Calculated properties

| Compound | System | Method | Wiberg bond order from Si to the ligand's alcohol O | Si-O(carboxyl) bond order (Wiberg) | Lowest Si–hydroxide bond order (Wiberg) | Maximum silicon–hydroxide bond order (Wiberg) |
|---|---|---|---|---|---|---|
| Si(C4H3O6)(OH)3²⁻ (aq) | trigonal bipyramidal, singlet, ligand bound by 1 alcohol O and 1 carboxyl O, protonated at alcohol O; ligand, in any protonation state: L-tartrate | ωB97M-V/SMD//B3LYP-D4 with no outer waters | 0.66 | 0.36 | 0.63 | 0.69 |